Computed values

Calculations on YSc2Al3N6 (space group C2/m) (-1% biaxial strain in the (001) plane) with LDA yield a calculated minimum vertical band gap of 1.652 eV.
Calculations on ZnTe (space group Cmcm) with TPSS yield a mean density of states in a window of roughly ±0.4 eV centred on EF of 0.262 states/eV per atom.
Calculations on MgHf2O5 (space group Cmcm) with PBE yield a calculated density of 7.126 g cm⁻³, a mean nearest-neighbour distance of 2.023 angstrom, a unit-cell parameter a of 3.970 angstrom, a lattice constant b of 10.35 angstrom, a c-axis lattice parameter of 10.47 angstrom and an avg. NN distance at the Hf site (6 neighbors) of 2.098 angstrom.
With PBE, we obtain for ScGaS3 (space group R3c) (on the lattice of InGaS3) a calculated minimum vertical band gap of 1.345 eV.